sodalite-type Al6Ca4O13, Hg_{Al}, on 1 of 12 sublattice sites; DFT-r2SCAN (remark: doubtful); ΔE_sub 10.23 eV
TiPdNiGa (F-43m); DFT-HSE06 (remark: doubtful: it includes the strain energy of another functional's geometry); formation enthalpy -0.65 eV per atom
Ba3Fe2SnO9 (P4/mmm), neutral Ba vacancy (site 1 of 2), 30-atom cell; DFT-PBEsol (remark: doubtful); spin polarization around the Fermi energy -5.43 %; net spin magnetisation per cell 14.2 μ_B
Nb2ZnAl3 (P63/mmc), (10-10) surface, 4.4 Å film; DFT-HSE06; calculated band gap E_g 0.00 eV
ReMnSr2Si2 (P-4m2); PET-OMat-S (machine-learned potential); mean atomic volume 24.1 Å³ per atom
NbNiSi2 (P4/nmm), (100) surface, 8.9 Å film; HISS; magnetization M 0.24 Bohr magnetons per atom
Pb4CdTe5 (C2/m); DFT-PBEsol (remark: doubtful: it relaxed to a cell whose proportions differ from the given one's by over 8%); θ_D from elastic constants 162.9 K
WCrB (Pnma); HSE12; D(E) averaged from about 0.4 eV below to about 0.4 eV above E_F 0.389 states/eV per atom
zinc-blende SiGe (F-43m), Au substituting for Si, 6.25% Au; DD-PBE0 (remark: doubtful: a hybrid seldom loses a moment, so this one has probably kept a false state from its start); calculated E_LUMO − E_HOMO 0.000 eV; net spin magnetisation per cell 0.000 μ_B; highest spin magnetic moment among all atomic sites 0.000 μ_B
SnInPd3 (C2/m), (1 0 0) facet, 19.4 Å thick layer; DFT-HSE06; work function φ 4.26 eV
Bi4SnSc5 (I4/m), (0 0 1) facet, 8.9 Å thick layer; DFT (LDA); D(E) averaged from about 0.2 eV below to about 0.2 eV above E_F 0.492 states/eV per atom
InPt2Ca (P63/mmc), (10-10) facet, 3.9 Å thick layer; DFT-PBEsol; work function φ 3.54 eV